Simulation summary

## La8GeAs3Se4 [R-3m]
r²SCAN+rVV10 results
ε1 at 633 nm: 5.5
ε″(633 nm): 3.9

## Tl3AsBr6 [P21/c]
r²SCAN+rVV10 results
mean Bader basin volume V_Bader of Tl: 31.1 Å³
mean Bader basin volume V_Bader of As: 15.9 Å³
mean Bader basin volume V_Bader of Br: 36.1 Å³

## Ag3GaMg3Zn2 [#189]
DFT-r2SCAN results
remark: metallic, and in good metals electrons carry most of the heat
Pugh ratio (K/G): 2.30
P-wave velocity VP: 4.23 km s⁻¹
transverse elastic wave velocity vt: 2.22 km s⁻¹
average acoustic velocity: 2.48 km s⁻¹
Debye temp.: 287 K
lower limit of lattice thermal conductivity: 0.73 W/m·K

## BiMg3 [#139]
DFT-r2SCAN results
mean Bader basin volume V_Bader of Mg: 14.0 Å³
mean Bader basin volume V_Bader of Bi: 54.3 Å³

## AlGa2S6Sc [#15]
r²SCAN shifted to the HSE06 gap results
zero-frequency electronic refractive index: 2.48
ε∞: 6.13
refractive index at a wavelength of 589 nm: 2.62
long-wavelength Δn: 0.051
refractive-index anisotropy at 589 nm: 0.045
direct-transition absorption onset at α = 1 × 10⁴ cm⁻¹: 2.66 eV

## Cu3Na5O16P4 [#2]
DFT-r2SCAN results
magnetic moment per atom: 0.07 Bohr magnetons per atom

## AgBr6NpTl [#163]
r²SCAN+U results
nearest-neighbour Np–Br distance: 2.78 Å
nearest-neighbour Ag–Br distance: 2.88 Å
nearest-neighbour Tl–Br distance: 3.30 Å

## AlAu7Zn2 [#156]
DFT-r2SCAN results
worst-axis ρ0λ: 12.0 ×10⁻¹⁶ Ω m²

## Cu2HfS2Se [#12]
DFT-r2SCAN results
electron band mass: 0.79 m₀

## Ag2F8Mg [#14]
DFT-r2SCAN results
principal EFG component Vzz at the Ag site: -23.6 ×10²¹ V/m²
EFG asymmetry (Ag): 0.09
principal EFG component Vzz at the Mg site: -0.81 ×10²¹ V/m²
EFG asymmetry (Mg): 0.52
Mg quadrupolar coupling magnitude: 3.89 MHz
highest ν_NQR(Mg): 1.11 MHz

## F6HgNaTl [#102]
DFT-r2SCAN results
principal EFG component Vzz at the Na site: 0.66 ×10²¹ V/m²
EFG asymmetry (Na): 0.39
Na quadrupolar coupling magnitude: 1.67 MHz
highest ν_NQR(Na): 0.854 MHz
principal EFG component Vzz at the Tl site: 13.8 ×10²¹ V/m²
EFG asymmetry (Tl): 0.51

## CaNbO3 [#161]
DFT-r2SCAN results
interband part of Im ε(ω) at a photon energy of 0.5 eV: 2.8
interband part of Im ε(ω) at a photon energy of 0.75 eV: 1.7
interband part of Im ε(ω) at a photon energy of 1 eV: 1.8
interband part of Im ε(ω) at a photon energy of 1.25 eV: 1.4
interband part of Im ε(ω) at a photon energy of 1.5 eV: 1.1
interband part of Im ε(ω) at a photon energy of 2 eV: 0.56

## Cu3La4MoO12 [#11]
r²SCAN+U results
principal EFG component Vzz at the Mo site: -8.30 ×10²¹ V/m²
EFG asymmetry (Mo): 0.14
Mo quadrupolar coupling magnitude: 4.41 MHz
highest ν_NQR(Mo): 1.32 MHz

## Nd2GeCl2 [P-3m1]
r²SCAN+rVV10 results
mean Bader basin volume V_Bader of Nd: 20.9 Å³
mean Bader basin volume V_Bader of Ge: 34.6 Å³
mean Bader basin volume V_Bader of Cl: 32.0 Å³

## Mn2Te3 [#193]
DFT-r2SCAN results
mean Bader basin volume V_Bader of Mn: 13.0 Å³
mean Bader basin volume V_Bader of Te: 34.6 Å³

## K2AuI [P21/m]
r²SCAN+rVV10 shifted to the HSE06 gap results
zero-frequency electronic refractive index: 2.29
ε∞: 5.22
refractive index at a wavelength of 589 nm: 2.85
long-wavelength Δn: 0.559
refractive-index anisotropy at 589 nm: 1.577
direct-transition absorption onset at α = 1 × 10⁴ cm⁻¹: 1.76 eV